Computed values

When tricarbonyl(2,3-dimethylbutadiene)ruthenium adsorbed on a full inhibitor layer of acetylacetone (enol) (bound by Hacac + NH2* → C5H7O2* + NH3; 3.4 per nm²) on amorphous Si3N4, surface groups: 4.3 NH2/nm² + 4.3 NH/nm² (A = 1.16 nm² per cell) is calculated with transition-state theory on HSE06-D3(BJ)//r2SCAN+rVV10 (remark: not checked against measurements; one patch of a glass that a learned potential made; the slab has a lower form; with estimated vibrations), the log10 of the first-order rate constant for molecular desorption in s⁻¹ at 150 °C is 12.5.
When the reaction AlH2(acac)* → AlH(acac)* + H* on Ir(111) (acac: acetylacetonate) is calculated with harmonic transition-state theory on RPBE//rev-vdW-DF2, the log₁₀(k_−1/s⁻¹), reverse step, per site with θ = 1 for each reacting adsorbate, T = 300 °C is 12.7 and the log10 of the reactive sticking coefficient at 300 °C is 0.0.
When Pca2₁ HfO2 with 9.38% Cd on cation sites, compensated by vacancies on 4.69% of O sites (cell and ions relaxed to zero stress, single Hf29Cd3O61 SQS cell) is calculated with r²SCAN, the ε_r^S (static, mean) is 24.5, the static relative permittivity ε_r along the long axis a at constant strain is 21.3, the static dielectric constant along b at fixed strain is 23.6 and the ε_c at fixed strain (static, polar axis) is 28.6.
We ran r2SCAN+rVV10//rev-vdW-DF2 on the surface reaction CH2C(C)C(CHC)CHCHCC_ads → CCHCCHCHCC_ads + CH2CC_ads over Ru(10-11) (remark: not checked against measurements) and found that its surface reaction energy ΔE, each adsorbate in its own cell is -0.63 eV.
When one Ru atom on free-standing pristine monolayer 1H-WSe2, at 4% biaxial tension (as adsorbed) is calculated with r2SCAN+rVV10 (remark: this method missed its lab check), the magnitude of z relative to the sheet midplane is 2.68 angstrom.
We ran PBEsol on rescaled r2SCAN geometries on a free-standing (10-10) slab, 0.71 nm thick, of Os in P63/mmc, #194 (6-atomic-layer slab, Os-terminated on both sides with an unrelaxed first interlayer spacing of 0.79 Å) (remark: this method missed its lab check on elements' work functions) and found that its Φ is 5.31 eV.
We ran r2SCAN ΔSCF on r2SCAN+rVV10 geometries on a Si atom (bonded to 2 N and 2 C) of intact adsorbed SiMe2(NMe2)2 on bare TiSi2 (001) substrate (C54 phase) (surface concentration Γ = 0.64 nm⁻²) (remark: not checked against measurements; the thin slab distorts; the surface is metastable, as it has a lower form; the hole is probably overscreened in this small cell) and found that its core-level Si 2p3/2 binding-energy shift (relative to Si bonded to 2 N and 2 C in gaseous SiMe2(NMe2)2, after adding the adsorbate-free surface's work function) is 0.01 eV and its final-state (screening) part of the Si 2p3/2 shift (relative to Si bonded to 2 N and 2 C in gaseous SiMe2(NMe2)2, after adding the adsorbate-free surface's work function) is -1.57 eV.
We ran r²SCAN on a missing Si atom close to the Si4O5N2/Si(001) heterointerface (8.9 Å from interface 2 into the Si, bonded to 4 Si atoms) (remark: one site in one model; a nearby site is lower; a lower state of another sort isn't counted; a broken-symmetry spin state; the same calculation in HSE06 missed its lab check) and found that its U_eff (q = +1) is 0.16 eV and its U_eff (q = 0) is 0.58 eV.
We ran rev-vdW-DF2//r2SCAN+rVV10 on the reaction Zn(OiPr)* + F* + iPrOH(g) → Zn(OiPr)2* + HF(g) at a top Zn atom (originally bonded to 4 F and 1 O) on fluorinated w-ZnO(10-10) (11.9 F/nm²) (surface area of 1.34 nm² per cell) (remark: not checked against measurements; the surface is metastable, as it has a lower form) and found that its reaction energy of the ligand's uptake is 0.01 eV.
We ran LAK on La2Ir3Ge5 in Ibam, #72 (r2SCAN-optimized geometry with lattice parameters c < a < b) and found that its G/A (ballistic) across (001) is 0.231 ×10¹⁵ S/m², its G/A (ballistic) across (100) is 0.197 ×10¹⁵ S/m², its G/A (ballistic) across (010) is 0.213 ×10¹⁵ S/m², its G/A (ballistic) across (110) is 0.217 ×10¹⁵ S/m², its G/A (ballistic) across (101) is 0.224 ×10¹⁵ S/m² and its G/A (ballistic) across (011) is 0.235 ×10¹⁵ S/m².
We ran B2GP-PLYP-D3(BJ)//ωB97X-D3(BJ) on the gas-phase dissociative ionization e⁻ + SnMe3F → SnMe2F + CH3⁺ + 2 e⁻ (remark: not checked against measurements) and found that its 0 K thermochemical threshold energy is 12.68 eV.
We ran B2GP-PLYP-D3(BJ)//ωB97X-D3(BJ) on dissociative electron attachment to gas-phase ZrH3(SH) yielding rearranged ZrH2(SH)⁻ and H (remark: not checked against measurements) and found that its 0 K thermochemical threshold energy is -0.25 eV.
We ran rev-vdW-DF2 on the reaction RuCl2(CO)3* → RuCl(CO)3* + Cl* on Ru/Si-terminated CsCl-type RuSi(110) (remark: this method missed its lab check) and found that its energy barrier for the surface reaction from the adsorbed initial state is 0.28 eV and its apparent activation energy relative to the gas-phase reactant is -2.88 eV.
When the reaction SiHFClI(g) + e⁻ → SiHFI⁻(g) + Cl(g) is calculated with PBE0-D3(BJ)//ωB97X-D3(BJ) (remark: not checked against measurements), the 0 K thermochemical threshold energy is 2.37 eV.
We ran PBEsol ΔSCF on r2SCAN+rVV10 geometries on a C atom (bonded to 3 H and Al; one of 2 alike) of intact adsorbed AlMe2(OiPr) on (101) surface of α-cristobalite SiO2 with a single-silanol density of 4.9 nm⁻² (surface concentration Γ = 0.61 nm⁻²) (remark: its lab check passed, but had no case like this) and found that its C 1s XPS binding energy referred to the vacuum level of the surface before adsorption and calibrated to a single measured peak is 288.64 eV.
We ran r2SCAN-D4//ωB97X-D3(BJ) on the gas-phase dissociative electron attachment e⁻ + dioxane → C4H7O2 (SMILES [CH]1COCCO1) + H⁻ (parent molecule: 1,4-dioxane) (remark: not checked against measurements) and found that its 0 K thermochemical threshold energy is 3.19 eV.
We ran DD-RSH-CAM on a vanadium-on-Be substitution in bromellite (BeO) (remark: this method missed its lab check on levels) and found that its ZPL energy for hole capture by the 0 charge state is 6.50 eV, its relaxation energy for hole capture in charge state 0 is 1.37 eV, its ⟨ħω⟩ (h⁺ capture, initial q = 0) is 103 meV, its lower limit of the Huang-Rhys parameter for hole capture at q = 0 is 13.3, its classical barrier ΔE_b for non-radiative hole capture in the 0 charge state is 4.80 eV and its E_em (radiative h⁺ capture, initial charge 0) is 5.13 eV.
We ran PBE0-D3(BJ) on r2SCAN+rVV10 geometries on the reaction Si-C + H2O → Si-OH + H-C of one molecule with one Si-C bond in amorphous SiBCN containing 8 atomic percent hydrogen (modeled as Si28B24N54C8H10) (single site selected for low E_TS, d(Si–C) = 1.82 Å, attacked Si bonded to 3 N + 1 C, leaving C to 1 B + 2 Si at θ = 106°, 133° from this bond) (remark: barely checked against measurements; the glass is a bond-switching model; other bonds change too; this glass's gap and easiest reactions may be those of defects; probably about 0.2 eV too low, to judge by coupled cluster on molecules; the attacked bond doesn't fully break; counted from a lower form of the glass) and found that its saddle-point energy (isolated molecule + pristine glass taken as zero) is 0.21 eV.
When the CsCl-type RuAl(110) / CsCl-type RhAl(110) junction (listed from the bottom up, strained by up to 0.1%, close-packed rows parallel) is calculated with RPBE (remark: the same calculation in r2SCAN missed its lab check; an idealized interface), the W_adh for RuAl (bottom)/RhAl (top) is 3.96 J/m².
When gaseous WH4 (name: tungsten tetrahydride) is calculated with ωB97X-D3(BJ), the stockholder (Hirshfeld) charge on W is 0.45 e, the Hirshfeld partial charge on each hydrogen atom is -0.11 e, the unpaired spin population on tungsten from Hirshfeld analysis is 1.90 and the Hirshfeld spin population on each H atom is 0.02.
We ran HSE06 on r2SCAN geometries on an O atom (neighbours Ga at 1.89 Å (which has 4 O), Ga at 1.95 Å (3 O), In at 2.24 Å (6 O), In at 2.32 Å (6 O); 3.28 Å from the defect) at an O vacancy holding one H (charge 0; as H on metal; the missing O was bonded to 2 Ga and 1 Zn; nearest metals Ga at 1.7 Å, Zn at 1.9 Å, Ga at 1.9 Å, Ga at 2.9 Å and Zn at 3.5 Å) in amorphous In-Ga-Zn-O (In:Ga:Zn = 1:3:2) (remark: not checked against measurements; a learned potential made the glass; this form is never the stable one in HSE06) and found that its isotropic ¹⁷O hyperfine constant a_iso is -71.4 MHz, its principal ¹⁷O HFCC (smallest in magnitude) is -59.6 MHz, its ¹⁷O hyperfine principal value (intermediate in magnitude) is -59.9 MHz and its ¹⁷O HFC tensor principal value of greatest magnitude is -94.6 MHz.
When a N-on-Al antisite (NAl) in w-AlN (spin state with total moment 2 μB for defect charge -2 and 1 μB for defect charge -3, metastable form of the defect at charge -3) is calculated with r²SCAN (remark: such values missed their lab check), the Franck–Condon energy E_FC in final charge state -2, from the ground-state geometry of initial charge state -3 is 1.07 eV, the S (q = -2, from the q = -3 geometry) is 29, the ħω_eff, charge state q = -2, along the -2/-3 configuration coordinate is 32 meV, the Franck–Condon energy E_FC in final charge state -3, from the ground-state geometry of initial charge state -2 is 1.52 eV, the S (q = -3, from the q = -2 geometry) is 21 and the ħω_eff, charge state q = -3, along the -2/-3 configuration coordinate is 67 meV.
When gaseous TiCp(NMe2)⁻ (quartet, anion of: (cyclopentadienyl)(dimethylamido)titanium) is calculated with ωB97X-D3(BJ) (remark: a ground state's spin is unsure; more diffuse functions might bind the anion more), the center–ligand internuclear distance R(Ti–C) is 2.364 angstrom, the r(Ti-N) is 2.043 angstrom and the Cg–Ti–N angle (Cg = Cp ring centroid) is 179 degrees.
When gaseous Nb(OMe)2 (name: dimethoxoniobium) is calculated with CCSD(T)//ωB97X-D3(BJ) (remark: not checked against measurements), the vertical IP is 6.87 eV, the adiabatic ionisation energy is 6.80 eV, the adiabatic electron affinity E_ea is 0.54 eV and the anion VDE is 0.55 eV.
We ran HSE06 on r2SCAN+rVV10 geometries on Pca2₁ ZrO2 with 3.12% Sr on cation sites, compensated by vacancies on 1.56% of O sites (ε_xx = ε_yy = 0% referred to the polar phase's (111) plane, this phase's own lowest-energy orientation, one SQS realization, Zr31SrO63) (remark: not checked against measurements) and found that its energy referenced to the polar Pca21 film is 0.0 meV per formula unit.
We ran r2SCAN+rVV10//rev-vdW-DF2 on BCl3 on B/Mo(321) at an B precoverage of 23.4 atoms/nm² (in-plane cell area 1.11 nm²) (remark: the same calculation in rev-vdW-DF2 missed its lab check on clean surfaces; the surface itself rearranges; the layer rearranges into a lower form than its reference; an adsorbed state may be short-lived; the layer has a lower arrangement that the search missed) and found that its ΔE_ads (negative for stable adsorption) is -1.01 eV and its adsorption energy relative to that on the clean surface (positive = destabilized) is 1.65 eV.
When Hf3Sb in I-4, #82 (at the r2SCAN equilibrium geometry) is calculated with r2SCAN+SOC + Boltzmann transport with a constant mean free path (remark: not checked against measurements), the orbital magnetoresistance with the field perpendicular to the current (three-axis average, field × mean free path = 100 T nm) is 2.7 %, the orbital magnetoresistance with the field perpendicular to the current (three-axis average, field × mean free path = 1000 T nm) is 65 %, the longitudinal orbital MR ratio [ρ(B) − ρ(0)]/ρ(0) at Bℓ = 100 T nm, three-axis mean is 1.1 % and the longitudinal orbital MR ratio [ρ(B) − ρ(0)]/ρ(0) at Bℓ = 1000 T nm, three-axis mean is 21 %.
We ran RPBE on rescaled r2SCAN geometries on a free-standing (111) slab, 1.89 nm thick, of Al3Sc in Pm-3m, #221 (8 atomic layers thick, top surface covered by an ordered fluorine overlayer at 3.5 atoms nm⁻², T = 300 K, current ∥ [10-1]) (remark: not checked against measurements) and found that its width-normalised ballistic conductance for a chemical potential shift of -0.2 eV is 9.49 G₀/nm, its width-normalised ballistic conductance for a chemical potential shift of -0.1 eV is 8.43 G₀/nm, its width-normalised ballistic conductance for a chemical potential shift of +0.1 eV is 8.35 G₀/nm and its width-normalised ballistic conductance for a chemical potential shift of +0.2 eV is 8.30 G₀/nm.
We ran r2SCAN+rVV10 on one H2O molecule in porous organosilicate glass (SiCOH) with two methyl groups to three Si (modelled as Si27C18O45H54) (at one cell's bottleneck, centred 2.62 Å from the nearest atom of the undisturbed glass, closest contact H to H 2.50 Å, at the transition state) (remark: the glass is a bond-switching model; one of the path's saddles is unconfirmed, so the barrier may be too low) and found that its guest harm. vib. freq. (highest, glass fixed) is 3880 cm^-1, its 2nd highest harmonic frequency of the guest (host atoms fixed) is 3770 cm^-1, its 3rd highest harmonic frequency of the guest (host atoms fixed) is 1610 cm^-1, its harmonic wavenumber ν̃ of the 4th highest guest mode in a rigid glass matrix is 200 cm^-1, its harmonic wavenumber ν̃ of the 5th highest guest mode in a rigid glass matrix is 160 cm^-1 and its harmonic wavenumber ν̃ of the 6th highest guest mode in a rigid glass matrix is 60 cm^-1.
When an unsupported (100) thin film of I41/amd anatase TiO2 with a thickness of 8 metal-atom layers (2×1 surface unit cell, area 72 Å², HF adsorbed on both sides, 7 on each) is calculated with r2SCAN+rVV10 (remark: not checked against measurements; some molecules are loosely bound and turn easily; sensitive to the arrangement of H; the k-mesh can miss a band edge), the average bulk-based EA of the two surfaces is 5.92 eV.
We ran r²SCAN on an O atom (bonded to 2 In, 1 Ga and 1 Zn; 3.60 Å from the defect) at an O vacancy holding one H (charge -1; as H on metal; the missing O was bonded to 1 In, 1 Ga and 1 Zn; nearest metals In at 1.8 Å, Zn at 1.9 Å, Ga at 2.1 Å, In at 2.7 Å and In at 3.5 Å) in glassy InGaZnO4 (remark: not checked against measurements; a learned potential made the glass; it may ionize in a larger cell; metals trap two of the electrons, and in HSE06 such forms are almost never as stable as charge +1; without the cell's charged background, about 0.2 eV higher per unit of positive charge; with the core hole its sign may differ) and found that its initial-state chemical shift of the O 1s binding energy from its mean in the defect-free film is 0.58 eV and its O 1s binding energy shift in the initial-state approximation, relative to the same atom without the defect is 0.10 eV.
We ran transition-state theory on RPBE with rev-vdW-DF2's prefactor on an isolated Cu adatom on clean Ta-terminated θ-TaN(0001) (remark: the same calculation in r2SCAN+rVV10 missed its lab check on barriers; only a scale, as the barrier is under 3 kT) and found that its hopping rate per path in the easiest direction at 400 °C is 1.6e+11 s⁻¹.